Computed values

According to r2SCAN+rVV10, EuZnIn2Sn (I4mm) (remark: the magnetic order is undecided) has a maximum local magnetic moment of 6.93 μB, a magnetization of 0.64 T, a magnitude of the spin polarization at the Fermi level of 12 % and an energy gain of the FM state over the most stable alternative spin configuration of 1 meV per magnetic atom.
At the r2SCAN+rVV10 level, a neutral Mg vacancy (V_Mg) in ordered MgSe0.5S0.5 (R-3m) shows a net magnetic moment of the vacancy supercell relative to the pristine supercell of 0.00 μB.
At the r2SCAN level, CoHfGe (Pnma) shows a mean atomic volume of 15.1 Å^3/atom.
At the r2SCAN level, a (001) slab of CdPb2O2Br2 (C2/m) shows a ΔE_ads of undissociated NH3 at the r²SCAN level of -0.28 eV.
According to r2SCAN+rVV10, CH3ON5 (Cc) has a mean atomic volume of 9.3 Å^3/atom.
According to r2SCAN, the (130) surface of Hf3CuO (Cmcm) has a γ_surf of 1.79 J/m².
At the r2SCAN level, the (010) surface of GaSbO4 (Cmmm) shows a γ_surf of 0.64 J/m².
According to r2SCAN, from the elastic constants, Zr3Ge (P42/n) has a longitudinal elastic wave velocity of the polycrystalline aggregate of 5.30 km/s, a S-wave velocity VS of the polycrystalline aggregate of 2.89 km/s and a Debye characteristic temperature from elastic data of 347 K.
At the HSE06 level, BaKPO4 (Pnma) shows a calculated min. direct gap of 7.03 eV.
According to r2SCAN+rVV10, ScAu2In (Fm-3m) has a G of 29 GPa and a Young's modulus of 80 GPa.
According to a fit to the RPA's screening (on r2SCAN's bands), Y2Si3O3N4 (P21) has a range-separation parameter μ of 1.42 Å⁻¹.
According to PBEsol, γ-Ni has a G of 110 GPa and a Young's modulus of 284 GPa. Experimentally, Ni (Fm-3m) has a shear modulus of 80 GPa and a Young's modulus of 207 GPa.
According to r2SCAN+U, CaThV2O8 (I-4m2) has a heat of formation of -3.16 eV/atom.
According to HSE06, SnZnCuAgTe4 (I-4) has a calculated band gap of 0.75 eV.
At the HSE06 level, W2TmRbO8 (C2/c) shows a density of 7.88 g cm⁻³ and an E_compound − E_competing phases of 17 meV/atom.
At the r2SCAN+rVV10 level, NbSeS (P-3m1) (remark: the magnetic order is undecided) shows a maximum local magnetic moment of 0.45 μB, a magnetization of 0.15 T, a magnitude of the spin polarization at the Fermi level of 65 % and an energy gain of the FM state over the most stable alternative spin configuration of 1 meV per magnetic atom.